Computed values

hydroxylated wurtzite ZnO(0001), with 5.6 bridging OH per nm², surface Zn atom (bonded to 3 O, and to Cl of the adsorbate; 1.4 Å below the adsorbate-free surface's top heavy atom; Zn-O 1.92 to 1.96 Å, Zn-adsorbate Cl 2.41 Å) beside intact adsorbed HfCl4, coverage 0.92 per nm² by HSE06 ΔSCF on r2SCAN+rVV10 geometries (remark: its lab check passed, but had no case like this; the slab has an unscreened polarization field; the slab's own field lowers the top's lines by roughly 0.2 eV against the substrate's; a bond of the surface opens) => Zn 2p3/2 binding energy shift relative to the substrate peak 0.48 eV